{"formula": "amorphous GaZnO_x (Ga/Zn = 1/1)", "case": "O atom (bonded to 1 Ga and 3 Zn; 2.31 Å from the defect) at interstitial H (charge -1; as H on metal; nearest metals Ga at 1.5 Å, Zn at 2.1 Å, Ga at 2.7 Å, Zn at 2.9 Å and Ga at 3.1 Å)", "xc": "r2SCAN", "remark": "not checked against measurements; a learned potential made the glass; usually not the lowest form at this charge; without the cell's charged background, about 0.2 eV higher per unit of positive charge; with the core hole its sign may differ", "O 1s BE shift (initial state only) vs. mean O BE of the defect-free film [eV]": 0.03, "initial-state ΔBE(O 1s) vs. the same atom without the defect [eV]": -0.07}